First-principles data

Task: estimate the binary-encounter-Bethe (BEB) theory on Hartree-Fock orbitals with an ωB97M-V threshold result for gaseous GaFI (name: fluoroiodogallium) (remark: this method missed its lab check).
Answer: peak value of the total electron ionisation cross-section Q_ion 8.61 Å²

Task: estimate the binary-encounter-Bethe (BEB) theory on G0W0 levels//ωB97X-D3(BJ) result for gaseous Ti(NCO)(NMe2)3 (name: tris(dimethylamido)(isocyanato)titanium) (remark: not checked against measurements).
Answer: peak value of the total electron ionisation cross-section Q_ion 34.6 Å² and electron impact energy at maximum σ_ion 77 eV

Task: estimate the binary-encounter-Bethe (BEB) theory on Hartree-Fock orbitals with an ωB97M-V threshold result for gaseous SiF2Br2 (name: dibromodifluorosilane) (remark: this method missed its lab check).
Answer: peak value of the total electron ionisation cross-section Q_ion 10.9 Å²

Task: estimate the binary-encounter-Bethe (BEB) theory on G0W0 levels//ωB97X-D3(BJ) result for gaseous CrI (name: chromium monoiodide) (remark: not checked against measurements).
Answer: peak value of the total electron ionisation cross-section Q_ion 10.6 Å² and electron impact energy at maximum σ_ion 61 eV

Task: estimate the binary-encounter-Bethe (BEB) theory on G0W0 levels//ωB97X-D3(BJ) result for gaseous NbOCl2 (name: dichlorooxoniobium) (remark: not checked against measurements).
Answer: peak value of the total electron ionisation cross-section Q_ion 12.5 Å² and electron impact energy at maximum σ_ion 75 eV

Q: What does binary-encounter-Bethe (BEB) theory on G0W0 levels//ωB97X-D3(BJ) give for gaseous AlF3(SMe2) (name: (dimethyl sulfide)trifluoroaluminium) (remark: this method missed its lab check)?
A: The peak value of the total electron ionisation cross-section Q_ion is 14.7 Å².

Task: estimate the binary-encounter-Bethe (BEB) theory on G0W0 levels//ωB97X-D3(BJ) result for gaseous TaCl(OMe) (name: chloro(methoxo)tantalum) (remark: not checked against measurements; a ground state's spin is unsure; spin-contaminated).
Answer: peak value of the total electron ionisation cross-section Q_ion 14.2 Å² and electron impact energy at maximum σ_ion 68 eV

Task: estimate the binary-encounter-Bethe (BEB) theory on G0W0 levels//ωB97X-D3(BJ) result for gaseous Nb(NtBu)H (name: (tert-butylimido)hydridoniobium) (remark: not checked against measurements).
Answer: peak value of the total electron ionisation cross-section Q_ion 21.6 Å² and electron impact energy at maximum σ_ion 68 eV

Q: What does binary-encounter-Bethe (BEB) theory on Hartree-Fock orbitals with an ωB97M-V threshold give for gaseous SiMe2(NEt2) (name: (diethylamido)dimethylsilicon) (remark: this method missed its lab check)?
A: The peak value of the total electron ionisation cross-section Q_ion is 22.1 Å².

Task: estimate the binary-encounter-Bethe (BEB) theory on G0W0 levels//ωB97X-D3(BJ) result for gaseous InCl2(OEt) (name: dichloro(ethoxo)indium) (remark: this method missed its lab check).
Answer: peak value of the total electron ionisation cross-section Q_ion 18.0 Å²

Q: What does binary-encounter-Bethe (BEB) theory on Hartree-Fock orbitals with an ωB97M-V threshold give for gaseous Al2Cl6 (name: aluminium trichloride dimer) (remark: this method missed its lab check)?
A: The peak value of the total electron ionisation cross-section Q_ion is 21.5 Å².

Task: estimate the binary-encounter-Bethe (BEB) theory on G0W0 levels//ωB97X-D3(BJ) result for gaseous Ta(CF3)Cl4 (name: tetrachloro(trifluoromethyl)tantalum) (remark: not checked against measurements).
Answer: peak value of the total electron ionisation cross-section Q_ion 21.7 Å² and electron impact energy at maximum σ_ion 82 eV

Q: What does binary-encounter-Bethe (BEB) theory on Hartree-Fock orbitals with an ωB97M-V threshold give for gaseous AsHBr (name: bromohydridoarsenic) (remark: this method missed its lab check)?
A: The peak value of the total electron ionisation cross-section Q_ion is 8.50 Å².

Q: What does binary-encounter-Bethe (BEB) theory on G0W0 levels//ωB97X-D3(BJ) give for gaseous SiMe(NH2)3 (name: triamino(methyl)silane) (remark: this method missed its lab check)?
A: The peak value of the total electron ionisation cross-section Q_ion is 15.0 Å².

Q: What does binary-encounter-Bethe (BEB) theory on Hartree-Fock orbitals with an ωB97M-V threshold give for gaseous AlMe2(OPh) (name: dimethyl(phenoxo)aluminium) (remark: this method missed its lab check)?
A: The peak value of the total electron ionisation cross-section Q_ion is 22.3 Å².

Q: What does binary-encounter-Bethe (BEB) theory on Hartree-Fock orbitals with an ωB97M-V threshold give for gaseous CdH (name: cadmium monohydride) (remark: this method missed its lab check)?
A: The peak value of the total electron ionisation cross-section Q_ion is 5.12 Å².

Task: estimate the binary-encounter-Bethe (BEB) theory on G0W0 levels//ωB97X-D3(BJ) result for gaseous GaCl2(NC4H8) (name: dichloro(pyrrolidino)gallium) (remark: this method missed its lab check).
Answer: peak value of the total electron ionisation cross-section Q_ion 22.2 Å²

Task: estimate the binary-encounter-Bethe (BEB) theory on G0W0 levels//ωB97X-D3(BJ) result for gaseous SnMe3(OSiMe3) (name: trimethyl(trimethylsiloxo)tin) (remark: this method missed its lab check).
Answer: peak value of the total electron ionisation cross-section Q_ion 28.6 Å²

Task: estimate the binary-encounter-Bethe (BEB) theory on G0W0 levels//ωB97X-D3(BJ) result for gaseous CCl3Br (name: bromotrichloromethane) (remark: this method missed its lab check).
Answer: peak value of the total electron ionisation cross-section Q_ion 15.9 Å²

Task: estimate the binary-encounter-Bethe (BEB) theory on G0W0 levels//ωB97X-D3(BJ) result for gaseous NbO(OH) (name: hydroxooxoniobium) (remark: not checked against measurements).
Answer: peak value of the total electron ionisation cross-section Q_ion 9.35 Å² and electron impact energy at maximum σ_ion 78 eV

Q: What does binary-encounter-Bethe (BEB) theory on G0W0 levels//ωB97X-D3(BJ) give for gaseous In(vinyl)3 (name: trivinylindium) (remark: this method missed its lab check)?
A: The peak value of the total electron ionisation cross-section Q_ion is 20.5 Å².

Q: What does binary-encounter-Bethe (BEB) theory on G0W0 levels//ωB97X-D3(BJ) give for gaseous GeH(OH)3 (name: trihydroxygermane) (remark: this method missed its lab check)?
A: The peak value of the total electron ionisation cross-section Q_ion is 9.24 Å².

Task: estimate the binary-encounter-Bethe (BEB) theory on G0W0 levels//ωB97X-D3(BJ) result for gaseous CoCp(C2Me2) (name: (2-butyne)(cyclopentadienyl)cobalt) (remark: not checked against measurements; a ground state's spin is unsure).
Answer: peak value of the total electron ionisation cross-section Q_ion 26.8 Å² and electron impact energy at maximum σ_ion 78 eV

Q: What does binary-encounter-Bethe (BEB) theory on G0W0 levels//ωB97X-D3(BJ) give for gaseous SnH3(NHtBu) (name: (tert-butylamido)trihydridotin) (remark: this method missed its lab check)?
A: The peak value of the total electron ionisation cross-section Q_ion is 19.6 Å².

Q: What does binary-encounter-Bethe (BEB) theory on G0W0 levels//ωB97X-D3(BJ) give for gaseous SiBr3I (name: tribromoiodosilane) (remark: this method missed its lab check)?
A: The peak value of the total electron ionisation cross-section Q_ion is 20.8 Å².

Task: estimate the binary-encounter-Bethe (BEB) theory on Hartree-Fock orbitals with an ωB97M-V threshold result for gaseous La(allyl)3 (name: tris(allyl)lanthanum) (remark: not checked against measurements).
Answer: peak value of the total electron ionisation cross-section Q_ion 28.2 Å² and electron impact energy at maximum σ_ion 70 eV

Q: What does binary-encounter-Bethe (BEB) theory on G0W0 levels//ωB97X-D3(BJ) give for gaseous WS3 (name: tungsten trisulfide) (remark: not checked against measurements)?
A: The peak value of the total electron ionisation cross-section Q_ion is 17.6 Å² and the electron impact energy at maximum σ_ion is 59 eV.

Q: What does binary-encounter-Bethe (BEB) theory on G0W0 levels//ωB97X-D3(BJ) give for gaseous AlBr3(thf) (name: tribromo(tetrahydrofuran)aluminium) (remark: this method missed its lab check)?
A: The peak value of the total electron ionisation cross-section Q_ion is 27.6 Å².

Task: estimate the binary-encounter-Bethe (BEB) theory on G0W0 levels//ωB97X-D3(BJ) result for gaseous WI6 (name: tungsten hexaiodide) (remark: not checked against measurements).
Answer: peak value of the total electron ionisation cross-section Q_ion 41.5 Å² and electron impact energy at maximum σ_ion 51 eV

Task: estimate the binary-encounter-Bethe (BEB) theory on Hartree-Fock orbitals with an ωB97M-V threshold result for gaseous AlMeI (name: iodo(methyl)aluminium) (remark: this method missed its lab check).
Answer: peak value of the total electron ionisation cross-section Q_ion 11.9 Å²

Task: estimate the binary-encounter-Bethe (BEB) theory on G0W0 levels//ωB97X-D3(BJ) result for gaseous GaF3 (name: gallium trifluoride) (remark: this method missed its lab check).
Answer: peak value of the total electron ionisation cross-section Q_ion 6.24 Å²

Q: What does binary-encounter-Bethe (BEB) theory on G0W0 levels//ωB97X-D3(BJ) give for gaseous GaMe2(acac) (name: (acetylacetonato)dimethylgallium) (remark: this method missed its lab check)?
A: The peak value of the total electron ionisation cross-section Q_ion is 25.1 Å².